Computed values

1. Li1 Na2 O4 P1 [Pc]: G0W0 with the Bethe-Salpeter equation (from r2SCAN) lowest G₀W₀-BSE excitation energy at Q = 0 7.28 eV, computed E$_{b}$ of the optical-gap exciton 1.22 eV
2. Cs1 H2 P1 [Amm2]: a fit to the RPA's screening (on r2SCAN's bands) range-separation parameter of the model dielectric function 1.15 Å⁻¹
3. Ni3 Pt1 Rh5 [Cmmm]: r²SCAN atomic volume 13.0 A^3/atom
4. As4 Ba2 La3 [P-3m1]: r²SCAN formation enthalpy -1.57 eV per atom